DFT results

1. bare TiN(100) versus amorphous SiO2 with 4.1 OH per nm², initial uptake of WF6 after the inhibitor butanethiol (100 Pa; a full layer wherever it stays), precursor pressure of 10 Pa: transition-state theory on optB88-vdW//r2SCAN+rVV10 (no better than guessing on published processes) (remark: r2SCAN+rVV10 missed its lab check on sticking probabilities; first steps on ideal surfaces, not a film's selectivity; one patch of a glass that a learned potential made; the limits are for a further step that takes 1 s or no time; the slab has a lower form; this approach missed its lab check on selectivity; uptake on TiN(100) may be too high) log₁₀ of uptake rate on TiN(100) over SiO2 (lower limit, 250 °C) -13.1, log₁₀ of uptake rate on TiN(100) over SiO2 (lower limit, 400 °C) -11.0, log₁₀ of uptake rate on TiN(100) over SiO2 (lower limit, 550 °C) -11.1, upper limit of log10 of the uptake rate on TiN(100) over that on SiO2 at 250 °C -11.3, upper limit of log10 of the uptake rate on TiN(100) over that on SiO2 at 400 °C -8.7, upper limit of log10 of the uptake rate on TiN(100) over that on SiO2 at 550 °C -7.1